formula & space group & case & expt. & functional & remark & result \\
\hline
MgAu$_5$As & P4/mmm & - & - & r²SCAN & - & lowest optical-branch frequency at the BZ center (negative for an imaginary mode) 47.33 1/cm \\
LaMgNi2Ga2 & P-3m1 & at 9 GPa & - & r²SCAN & - & lowest optical-branch frequency at the BZ center (negative for an imaginary mode) 105.4 1/cm \\
CdInSbS & R3m & - & - & PBEsol & - & lowest optical-branch frequency at the BZ center (negative for an imaginary mode) 34.28 1/cm \\
LuSeF & P4/nmm & - & - & PBEsol & - & lowest optical-branch frequency at the BZ center (negative for an imaginary mode) 76.17 1/cm \\
LiCN & Pnma & - & - & r²SCAN & doubtful: two programs disagree under PBEsol & lowest optical-branch frequency at the BZ center (negative for an imaginary mode) 58.38 1/cm \\
Ta2Ti3Ge & R-3m & - & - & MACE-MPA-0 (machine-learned potential) & - & lowest optical-branch frequency at the BZ center (negative for an imaginary mode) -63.57 1/cm \\
SrOsIrSe6 & P312 & - & - & HSE06 & - & lowest optical-branch frequency at the BZ center (negative for an imaginary mode) -54.10 1/cm \\
Ba$_2$Br$_5$ & Ibam & - & - & r²SCAN & - & lowest optical-branch frequency at the BZ center (negative for an imaginary mode) 38.67 1/cm \\
Ga$_4$Al$_2$N$_4$SbP & Cm & (100) biaxial strain, ε = -1.5% & - & r²SCAN & - & lowest optical-branch frequency at the BZ center (negative for an imaginary mode) 93.98 1/cm \\
Nb$_2$MoO$_8$ & Cmm2 & - & - & r²SCAN & - & lowest optical-branch frequency at the BZ center (negative for an imaginary mode) -309.1 1/cm; one-third of the trace of the high-frequency dielectric tensor 5.424; n$_∞$ (orientational average) 2.329 \\
HfRh$_4$Zn$_2$Al & P4/mmm & - & - & PBEsol & - & lowest optical-branch frequency at the BZ center (negative for an imaginary mode) 114.9 1/cm; phonon-induced electrical resistivity parallel to the basal plane at 300 K 8.654 μΩ·cm; phonon-limited electrical resistivity ρ$_c$ at 300 K 7.265 μΩ·cm; e-ph coupling constant 0.105; mean free path of electrons at 300 K 28.92 nm \\
Y$_2$GeO$_5$ & Cmc2$_1$ & (001) biaxial strain, ε = -1% & unstrained Y2GeO5 (phase not stated): refractive index 1.848 & PBEsol & - & lowest optical-branch frequency at the BZ center (negative for an imaginary mode) 86.09 1/cm; one-third of the trace of the high-frequency dielectric tensor 4.138; n$_∞$ (orientational average) 2.034 \\
CdZn$_3$Se$_2$Te$_2$ & R3m & uniaxially strained by +2.25% along [11$\bar{2}$0], zero transverse strain & - & PET-OMat-S (machine-learned potential) & - & lowest optical-branch frequency at the BZ center (negative for an imaginary mode) 28.74 1/cm \\
hexagonal Mn$_3$Ge & P6$_3$/mmc & uniaxially strained by -2.25% along [0001], zero transverse strain & - & HSE06 & - & lowest optical-branch frequency at the BZ center (negative for an imaginary mode) 94.10 1/cm \\
GePbS4 & I-4 & - & - & PET-MAD-S 1.6 (machine-learned potential) & - & lowest optical-branch frequency at the BZ center (negative for an imaginary mode) 72.15 1/cm \\
α-Ti & P6$_3$/mmc & (10$\bar{1}$0) biaxial strain, ε = -2.4% & - & r²SCAN & - & lowest optical-branch frequency at the BZ center (negative for an imaginary mode) 146.9 1/cm \\
In$_2$Ge$_2$O$_7$ & C2/m & using the Y$_2$Ge$_2$O$_7$ cell parameters & - & PBEsol & - & lowest optical-branch frequency at the BZ center (negative for an imaginary mode) 48.99 1/cm; one-third of the trace of the high-frequency dielectric tensor 4.299; n$_∞$ (orientational average) 2.073 \\
Ba$_2$AuAs & Fm$\bar{3}$m & - & - & PBEsol & - & lowest optical-branch frequency at the BZ center (negative for an imaginary mode) 55.66 1/cm; Tr(κ$_L$)/3 at 300 K 0.832 W m⁻¹ K⁻¹; isotopically pure lattice thermal conductivity κ$_{pure}$ at 300 K, averaged over x, y and z 0.833 W m⁻¹ K⁻¹ \\
WVC$_2$ & P$\bar{6}$ & - & - & PBEsol & - & lowest optical-branch frequency at the BZ center (negative for an imaginary mode) 119.7 1/cm; phonon-induced electrical resistivity parallel to the basal plane at 300 K 34.74 μΩ·cm; phonon-limited electrical resistivity ρ$_c$ at 300 K 89.88 μΩ·cm; e-ph coupling constant 0.533; mean free path of electrons at 300 K 4.116 nm \\
Li$_6$PO$_5$Br & F$\bar{4}$3m & - & - & PBEsol & - & lowest optical-branch frequency at the BZ center (negative for an imaginary mode) 91.71 1/cm; one-third of the trace of the high-frequency dielectric tensor 2.921; n$_∞$ (orientational average) 1.709; birefringence Δn (n$_e$ − n$_o$) 0.000 \\
S & Cmme & - & - & BEEF-vdW & - & lowest optical-branch frequency at the BZ center (negative for an imaginary mode) 49.26 1/cm \\
HfSSe & P3m1 & 8 GPa & - & PET-OMat-S+D3(BJ) (machine-learned potential) & - & lowest optical-branch frequency at the BZ center (negative for an imaginary mode) 29.88 1/cm \\
NiPd$_4$Al$_5$ & P4/mmm & - & - & PBEsol & - & lowest optical-branch frequency at the BZ center (negative for an imaginary mode) 67.56 1/cm; phonon-induced electrical resistivity parallel to the basal plane at 300 K 7.773 μΩ·cm; phonon-limited electrical resistivity ρ$_c$ at 300 K 9.675 μΩ·cm; e-ph coupling constant 0.413; mean free path of electrons at 300 K 13.65 nm \\
Mg2CdHgSe4 & I-4 & - & - & r²SCAN & - & lowest optical-branch frequency at the BZ center (negative for an imaginary mode) 38.59 1/cm; one-third of the trace of the high-frequency dielectric tensor 5.789; n$_∞$ (orientational average) 2.406 \\